Calculated properties

Calculations on an O atom (bonded to 1 In, 1 Ga and 1 Zn at 1.82 to 2.11 Å) in non-crystalline In–Ga–Zn oxide with [In]:[Ga]:[Zn] = 1:1:2 (non-defective cell, melt-quench realization 4) with HSE06 on r²SCAN geometries (remark: such values missed their lab check; a learned potential made the glass) yield a ¹⁷O quadrupole coupling C_Q (eQV_zz/h) of 5.30 MHz.
With r²SCAN+rVV10, we obtain for Cl on Sb's site in AlSb [F-43m] a minimum Cl–Al interatomic distance in charge state 0 of 2.39 Å, a distance of the Cl atom from the lattice site, charge 0 of 1.09 Å, a minimum Cl–Al interatomic distance in charge state -2 of 2.18 Å and a distance of the Cl atom from the lattice site, charge -2 of 1.50 Å.
Calculations on an O atom (bonded to 3 In at 2.05 to 2.22 Å) in non-crystalline In–Ga–Zn oxide with [In]:[Ga]:[Zn] = 4:1:1 (non-defective cell, melt-quench realization 2) with r²SCAN (remark: such values missed their lab check; a learned potential made the glass) yield a ¹⁷O quadrupole coupling C_Q (eQV_zz/h) of 5.63 MHz and a ηQ of 0.47.
With r²SCAN+rVV10//rev-vdW-DF2, we obtain for the loss of one H atom from adsorbed CH3CHCH2 to the Rh(111) surface, leaving CH2CHCH2* and H* (remark: not checked against measurements; the slab's lower magnetic state isn't used) an energy of reaction with all species adsorbed separately of -0.47 eV.
Calculations on the sublimation Cu3(C5HF6N2)3(s) → Cu3(C5HF6N2)3(g) (C5HF6N2 has SMILES FC(F)(F)c1cc(C(F)(F)F)[n-]n1) (molecular crystal, space group P-1, 2 formula units per primitive cell) with rev-vdW-DF2 (remark: this method missed its lab check on differences between like compounds) yield a ΔE_ZPE (gas minus crystal) of -2.9 kJ/mol.
Calculations on a free-standing 0.57 nm diameter [010] nanowire of TiSi2 [Fddd] (with a the shortest axis and c the longest, 15 atoms per repeat, as Ti5Si10, 300 K, current along the wire) with PBEsol on rescaled r²SCAN geometries (remark: not checked against measurements; partly reconstructed from the ideal cut) yield a ballistic-limit conductance (chemical potential shift Δμ = -0.2 eV) of 0.974 G₀, a ballistic-limit conductance (chemical potential shift Δμ = -0.1 eV) of 0.528 G₀, a ballistic-limit conductance (chemical potential shift Δμ = +0.1 eV) of 0.446 G₀ and a ballistic-limit conductance (chemical potential shift Δμ = +0.2 eV) of 1.20 G₀.
With harmonic transition-state theory on RPBE//rev-vdW-DF2, we obtain for the loss of one H atom from adsorbed CH3C(O)O to the Ru(0001) surface, leaving CH2C(O)O* and H* a base-10 logarithm of the forward reaction rate constant in s⁻¹ at 200 °C of 0.8, a base-10 logarithm of the forward reaction rate constant in s⁻¹ at 300 °C of 2.7, a base-10 logarithm of the forward reaction rate constant in s⁻¹ at 400 °C of 4.1 and a log10(k_rev/s⁻¹) at 300 °C, per site at unit coverages of 7.1.
With r²SCAN, we obtain for substitutional As on the Si sublattice at the (211) twin boundary in C11b MoSi2 (substitutional at the most compressed Si site, one solute per 0.85 nm²) (remark: not checked against measurements) an impurity segregation energy with respect to a substitutional lattice site in bulk MoSi2 (negative if bound) of 0.10 eV.